Computed values

## single-layer AgBiP2Se6 with the CuInP2S6 structure, dipole-up state, relaxation started from a polar geometry
r2SCAN+rVV10 results
remark: not checked against measurements
shortest Bi-Se distance (Bi with 6 neighbors): 2.95 Å
longest Bi-Se distance (Bi with 6 neighbors): 2.96 Å
shortest Ag-Se distance (Ag with 6 neighbors): 2.81 Å
longest Ag-Se distance (Ag with 6 neighbors): 2.95 Å